Computed values

formula & system & method & remark & C_Q (e²qQ/h) of ¹⁷O [MHz] \\
\hline
low-density non-crystalline InGaZnO$_4$ (mass density 5.53 g/cm³) & O atom (bonded to 2 In and 2 Zn; 2.58 Å from the defect) at an O vacancy holding two H (charge 0; as two H on metals; the missing O was bonded to 2 In and 2 Zn; nearest metals In at 2.0 Å, Zn at 2.2 Å, In at 2.3 Å, Zn at 2.5 Å and Zn at 3.5 Å) & HSE06 on r2SCAN geometries & such values missed their lab check; a learned potential made the glass & 1.97 \\